DFT results

At the r²SCAN + a Boltzmann-Landauer line model level, a polycrystalline CsCl-type NiAl interconnect line with no liner (trench depth = 2 × width, 295 K, diffuse wall scattering, grains as long as the line is wide) (remark: not checked against measurements; some of the line model's inputs missed their lab checks; the grain boundaries' resistance may not be converged; the grain boundaries' resistance may depend on the cell) shows a size-dependent resistivity at a trench width of 8 nm of 22.2 μΩ-cm, a size-dependent resistivity at a trench width of 10 nm of 18.9 μΩ-cm, a size-dependent resistivity at a trench width of 15 nm of 14.4 μΩ-cm, a size-dependent resistivity at a trench width of 20 nm of 12.2 μΩ-cm and a size-dependent resistivity at a trench width of 50 nm of 8.03 μΩ-cm.